Computed values

- amorphous In-Zn oxide (In:Zn = 1:3), In atom (bonded to 5 O at 2.11 to 2.22 Å), defect-free, quenched sample 1: HSE06 on r²SCAN geometries (remark: such values missed their lab check, which had only other elements; a learned potential made the glass) C_Q (e²qQ/h) of ¹¹⁵In 245 MHz
- interstitial H in amorphous Ga-Zn oxide (Ga:Zn = 1:2), mean over 3 sites with 1 Ga around the site, Fermi level at the conduction band minimum, against ½H2: HSE06 (remark: a learned potential made the glass; not checked against measurements) defect formation energy ΔE_f(q = -1) with q = -1 limited to hydride geometries 0.51 eV
- amorphous Al2O3 with 7.2×10¹⁴ OH/cm², reaction [C2H5O]* + HfCl4 → Cl* + [C2H5O]HfCl3 at a full inhibitor layer of ethanol (bound by EtOH + OH* → C2H5O* + H2O; 5.4 per nm²), 1.11 nm² supercell: rev-vdW-DF2//r²SCAN+rVV10 (remark: not checked against measurements; one patch of a glass that a learned potential made; the slab has a lower form) overall energy change of reaction from isolated reactants to isolated products -0.33 eV
- titanium trialuminide [I4/mmm, tetragonal], freestanding nanowire (growth direction [100], diameter 0.46 nm), D022 structure, 4 atoms per repeat, as Al3Ti: RPBE on rescaled r²SCAN geometries (remark: not checked against measurements) excess energy with respect to bulk at 0 K 1.583 eV/atom, surface excess energy based on nominal area at 0 K 1.80 J m⁻²
- Hf6NiSb2 [P-62m], r2SCAN structure: PBEsol ρλ along the a axis at constant λ 73.7 ×10⁻¹⁶ Ω m², c-axis ρ₀λ figure of merit in the constant-mean-free-path approximation 7.04 ×10⁻¹⁶ Ω m², ρ×λ figure of merit (constant mean free path, from the isotropic average of the conductivity tensor) 17.7 ×10⁻¹⁶ Ω m²
- dissociative attachment process e + ReF3 → F + ReF2⁻ in the gas phase: B2GP-PLYP-D3(BJ)//ωB97X-D3(BJ) (remark: not checked against measurements) 0 K thermochemical threshold energy 2.75 eV
- 2H-phase WS2 (P63/mmc) with 2% Ta-for-W substitution (dopant concentration 3.7×10²⁰ cm⁻³), layered bulk, neutral dopants in a periodic supercell, undoped r2SCAN+rVV10 lattice parameters, without SOC: TASK on r²SCAN+rVV10 geometries (remark: the same calculation in HSE06 missed its lab check) hole optical mass from rigid-band filling of the pure host to the same carrier concentration 0.686 m₀, ħω_p (unscreened, undoped host in the RBA, equal hole density) 0.860 eV
- gas-phase reaction C6H5NH2 + cyclo[OSiH2OSiH2] → C6H5NHSiH2OSiH2OH, second reactant: a molecular model of a siloxane ring of two Si; surface modeled: silica: ωB97X-D3(BJ) reaction entropy ΔS_r (298 K, 1 bar) -143.5 J/(mol K), ΔZPE of reaction 3.0 kJ/mol
- cubic aluminium arsenide, B interstitial (B_{i}), +1 charge state, excluding phonon scattering by free carriers: r²SCAN + T-matrix and Boltzmann transport (remark: this method missed its lab check on dopants that give free carriers; the defect's scattering is probably a little low) κ_lat(300 K) at a defect concentration of 1×10¹⁷ cm⁻³ 99.9 W/m-K, lattice component of the thermal conductivity at 300 K with 1 × 10¹⁸ defects per cm³ 95.0 W/m-K, 300 K lattice thermal conductivity at a defect density of 1E19 cm-3 71.3 W/m-K, lattice heat conductivity for 1 × 10²⁰ defects per cubic centimetre at 300 K 32.0 W/m-K, κ_L at 300 K with 1 × 10²¹ defects/cm³ 11.1 W/m-K
- amorphous 1:1:2 indium-gallium-zinc oxide, In atom (bonded to 6 O; 3.99 Å from the defect) at interstitial H (charge -1; as H on metal; nearest metals Ga at 1.6 Å, Zn at 1.9 Å, Zn at 2.3 Å, In at 3.0 Å and Zn at 3.2 Å): r2SCAN (remark: not checked against measurements; a learned potential made the glass; usually not the lowest form at this charge; includes a lasting rearrangement of the glass; without the cell's charged background, about 0.2 eV higher per unit of positive charge; with the core hole its sign may differ) In 1s BE shift (initial state only) vs. mean In BE of the defect-free film -0.01 eV, change in the atom's initial-state In 1s binding energy on introducing the defect 0.15 eV
- two-atom system of uncharged Cu and Hg in free space, state: lowest found, energy reference: free atoms: scalar-relativistic LDA (remark: not checked against measurements) interaction energy ΔE_int at 2.4 Å -0.875 eV
- pre-reactive complex for gas-phase ligand exchange between ScCl3 and Si2H6 to form ScHCl2 and SiH3SiH2Cl, in the singlet electronic state: ωB97M-V//ωB97X-D3(BJ) (remark: not checked against measurements) H(298 K) − ΣH(free reactants, 298 K) -47.0 kJ/mol